When an O atom (bonded to 2 In and 1 Zn; 3.50 Å from the defect) at an O vacancy holding one H (charge -1; as H on metal; the missing O was bonded to 3 In; nearest metals In at 1.8 Å, In at 2.1 Å, In at 2.7 Å, In at 3.5 Å and In at 3.6 Å) in amorphous In-Zn oxide (In:Zn = 2:1) is calculated with r²SCAN (remark: such values missed their lab check; a learned potential made the glass; it may ionize in a larger cell; metals trap two of the electrons, and in HSE06 such forms are almost never as stable as charge +1), the C_Q(¹⁷O) is 5.03 MHz and the EFG asymmetry parameter η is 0.72.

When an O atom (bonded to 3 Zn; to 4 Zn without the defect; 2.73 Å from the defect) at interstitial H (charge -1; as H on metal; nearest metals Zn at 1.7 Å, In at 2.0 Å, Zn at 2.7 Å, In at 2.8 Å and Zn at 2.9 Å) in In-Zn-O in the amorphous phase (In:Zn at. ratio 1:2) is calculated with r²SCAN (remark: such values missed their lab check; a learned potential made the glass; usually not the lowest form at this charge; includes a lasting rearrangement of the glass), the C_Q(¹⁷O) is 4.94 MHz and the EFG asymmetry parameter η is 0.54.

When an O atom (bonded to 1 In and 2 Ga; 2.90 Å from the defect) at interstitial H (charge +1; as a hydroxyl; nearest metals Ga at 2.4 Å, Ga at 2.6 Å, Ga at 2.9 Å, Ga at 2.9 Å and In at 3.1 Å) in In-Ga-O in the amorphous phase (In:Ga at. ratio 1:5) is calculated with HSE06 on r2SCAN geometries (remark: such values missed their lab check; a learned potential made the glass; includes a lasting rearrangement of the glass), the C_Q(¹⁷O) is 4.89 MHz.

When an O atom (bonded to 1 In and 2 Ga; 3.63 Å from the defect) at an O vacancy holding two H (charge +2; as one H on metal and a hydroxyl; the missing O was bonded to 1 In and 2 Ga; nearest metals Ga at 1.9 Å, In at 2.2 Å, Ga at 2.5 Å, Ga at 2.8 Å and Ga at 3.6 Å) in In-Ga-O in the amorphous phase (In:Ga at. ratio 1:2) is calculated with r²SCAN (remark: such values missed their lab check; a learned potential made the glass), the C_Q(¹⁷O) is 5.73 MHz and the EFG asymmetry parameter η is 0.18.

We ran LAK on r2SCAN geometries on an O atom (bonded to 1 In and 2 Ga; 3.82 Å from the defect) at an O vacancy holding one H (charge +1; as H on metal; the missing O was bonded to 3 In; nearest metals In at 2.0 Å, In at 2.1 Å, In at 2.4 Å, Ga at 3.1 Å and Zn at 3.3 Å) in amorphous In-Ga-Zn-O (In:Ga:Zn = 2:3:1) (remark: such values missed their lab check; a learned potential made the glass; the sign means little, as η is near 1) and found that its C_Q(¹⁷O) is -5.18 MHz.

We ran HSE06 on r2SCAN geometries on an O atom (bonded to 1 Ga and 3 Zn; 3.66 Å from the defect) at interstitial H (charge -1; as a hydroxyl; nearest metals Zn at 2.3 Å, Zn at 2.4 Å, Ga at 2.6 Å, Zn at 2.6 Å and In at 3.0 Å) in amorphous In-Ga-Zn oxide (In:Ga:Zn = 1:3:6) (remark: such values missed their lab check; a learned potential made the glass; metals trap two of the electrons, and in HSE06 such forms are almost never as stable as charge +1; includes a lasting rearrangement of the glass) and found that its C_Q(¹⁷O) is -3.27 MHz.

When an O atom (bonded to 2 Ga and 1 Zn at 1.85 to 1.94 Å) in Ga-Zn-O in the amorphous phase (Ga:Zn at. ratio 2:1) (undefected host, quenched structure no. 3) is calculated with LAK on r2SCAN geometries (remark: such values missed their lab check; a learned potential made the glass), the C_Q(¹⁷O) is 5.38 MHz.

When an O atom (bonded to 3 In and 1 Ga; 3.51 Å from the defect) at an O vacancy with one H 4.4 Å away (charge +1; as H on metal; the missing O was bonded to 1 In and 2 Ga; the metals nearest to the vacant site are Ga at 2.1 Å, Ga at 2.5 Å, In at 2.7 Å, In at 3.1 Å and Ga at 3.2 Å) in In-Ga-O in the amorphous phase (In:Ga at. ratio 2:1) is calculated with LAK on r2SCAN geometries (remark: such values missed their lab check; a learned potential made the glass), the C_Q(¹⁷O) is 3.06 MHz.